Computed values

PdMo (space group Pmma) (+4.5% biaxial strain in the (100) plane) was studied in DFT (r2SCAN), where its atomic volume equals 15.9 A^3/atom.
CuPo (space group F-43m) was studied in TASK, where its DOS within ~0.2 eV of E<sub>F</sub> equals 0.719 states/eV per atom and its Fermi-surface average of v<sub>F</sub> equals 6.575 10⁵ m/s.
GeC (space group R-3m) was studied in PET-MAD-S 1.6 (machine-learned potential), where its atomic volume equals 12.2 A^3/atom.
Within DFT-PBEsol, CdI2-type palladium ditelluride (+0.75% shear strain between [0001] and [1-100]) (remark: doubtful) is found to have a Fermi-surface average of v<sub>F</sub> of 6.361 10⁵ m/s.
Within DFT-PBEsol, Ni<sub>4</sub>Co<sub>3</sub>Hf<sub>2</sub> (space group C2/m) (-2.4% biaxial strain in the (010) plane, other dimensions held) is found to have a total magnetic moment per atom of 0.28 μB/atom.
Within PET-OMAD-S+D3(BJ) (machine-learned potential), SnZnRb<sub>2</sub>Te<sub>4</sub> (space group I-42m) is found to have a Hill shear modulus of 15.56 GPa, a VRH Young's modulus of 38.45 GPa, a C11 of 41.62 GPa, a C12 of 16.11 GPa, a C13 of 12.96 GPa and a C33 of 51.27 GPa.
TlLiNaPO<sub>4</sub> (space group I-4) was studied in hybrid DFT (HSE06), where its E<sub>f</sub> equals -2.10 eV/atom.
PtLiRbF<sub>6</sub> (space group P312) was studied in PET-MAD-S 1.6 (machine-learned potential), where its atomic volume equals 16.4 A^3/atom.
Within vdW-DF2, GaIn<sub>5</sub>N<sub>5</sub>As (space group P3m1) is found to have a DOS within ~0.4 eV of E<sub>F</sub> of 0.125 states/eV per atom.
Within MN12-L, NiPdGe<sub>2</sub> (space group P4mm) is found to have a DOS within ~0.2 eV of E<sub>F</sub> of 0.254 states/eV per atom and a Fermi-surface average of v<sub>F</sub> of 6.803 10⁵ m/s.
BiSF (space group P4/nmm) was studied in AM05, where its B<sub>0</sub> equals 103 GPa.
Within TPSS, W<sub>2</sub>CaSrO<sub>8</sub> (space group I-4) is found to have a calculated minimum direct band gap of 4.166 eV.
Tl<sub>4</sub>C<sub>2</sub>SeS<sub>5</sub> (space group C2) was studied in PET-MAD-S 1.6 (machine-learned potential), where its atomic volume equals 25.8 A^3/atom.
CoNiPt6 (space group I4/mmm) was studied in MACE-MPA-0 (machine-learned potential) (remark: without LO-TO splitting), where its top zone-centre optical mode equals 226 cm⁻¹.
Within DFT-PBEsol, BaSbO<sub>3</sub> (space group C2/m) (+2.25% uniaxial strain along [001]) is found to have an atomic volume of 15.2 A^3/atom.
When CaRh2 (Fd-3m) is measured, the band gap is 0 eV (C15, a metal, no gap). Within DFT (LDA), CaRh2 (space group Fd-3m) is found to have a calculated VBM–CBM gap of 0.00 eV.